Compound & System & Method & Remark & In 3d XPS binding energy shift vs. the mean over In atoms in the defect-free film [eV] \\
\hline
amorphous InGaZnO4 of low density (4.75 g/cm³) & In atom (with a share of the trapped electrons; neighbours O at 2.03, 2.12 and 2.18 Å; nearest metal Ga at 2.83 Å; 3.03 Å from the defect) at interstitial H (charge -1; as a hydroxyl; nearest metals Ga at 2.6 Å, In at 2.9 Å, In at 3.0 Å, Ga at 3.8 Å and Zn at 3.8 Å) & r2SCAN ΔSCF & not checked against measurements; a learned potential made the glass; metals trap two of the electrons, and in HSE06 such forms are almost never as stable as charge +1; without the cell's charged background, about 0.2 eV higher per unit of positive charge & -0.58 \\